According to DFT (PBEsol), MnFe₃Co₃Pt [Pmm2] has a DOS near E_F (about ±0.2 eV) of 0.896 states/eV per atom, a spin polarisation of the electronic states near the Fermi level of -11.63 % and a largest atomic spin magnetic moment of 2.765 μB.
According to r2SCAN meta-GGA, V3Cr3Sb2 [R32] (at 20 GPa) has a DOS near E_F (about ±0.2 eV) of 0.683 states/eV per atom.
According to LAK, Sc2SiS [R-3m] has a DOS near E_F (about ±0.2 eV) of 0.235 states/eV per atom and an average Fermi velocity of 5.138 10⁵ m/s.
According to HSE06 hybrid DFT, CoPt₂Cu₃ [Pmmm] (ε_biax = +0.5% in the (001) plane) has a DOS near E_F (about ±0.2 eV) of 0.271 states/eV per atom, a spin polarisation of the electronic states near the Fermi level of -13.54 % and a largest atomic spin magnetic moment of 2.403 μB.
According to r2SCAN+rVV10, MgHfPtZn [P4₂/mmc] (ε_biax = +1.2% in the (001) plane) has a DOS near E_F (about ±0.2 eV) of 0.427 states/eV per atom, an energy difference ΔE with respect to the unstrained lattice of 1.919 meV atom⁻¹ and an average in-plane stress (σ_xx + σ_yy)/2 (tensile > 0) of 1.214 GPa.
At the DFT (PBEsol) level, Ni₃In₂Se₂ [R-3m] shows a DOS near E_F (about ±0.2 eV) of 0.534 states/eV per atom.
According to r2SCAN meta-GGA, Co3Ir2Si5 [P4/mmm] has a DOS near E_F (about ±0.2 eV) of 0.309 states/eV per atom, a spin polarisation of the electronic states near the Fermi level of -12.50 % and a largest atomic spin magnetic moment of 0.905 μB.
At the DFT (PBEsol) level, Ti₂HfVN₄ [R3m] shows a DOS near E_F (about ±0.2 eV) of 0.474 states/eV per atom.